r2SCAN meta-GGA gives RhGeTe (space group Pbca) a mean Bader charge (Rh) of -0.37 e, a mean Bader charge (Ge) of 0.43 e and a mean Bader charge (Te) of -0.06 e.

r2SCAN meta-GGA gives Y3Co3Si7 (space group Amm2) a mean Bader charge (Y) of 1.70 e, a mean Bader charge (Co) of -1.09 e and a mean Bader charge (Si) of -0.26 e.

r2SCAN meta-GGA gives MnNiRuSn (space group F-43m) a mean Bader charge (Mn) of 0.71 e, a mean Bader charge (Ni) of -0.28 e, a mean Bader charge (Ru) of -0.85 e and a mean Bader charge (Sn) of 0.42 e.

r2SCAN meta-GGA predicts that Sc4SnSbN (space group Cmcm) has a mean Bader charge (Sc) of 1.50 e, a mean Bader charge (Sn) of -2.07 e, a mean Bader charge (Sb) of -1.94 e and a mean Bader charge (N) of -2.00 e.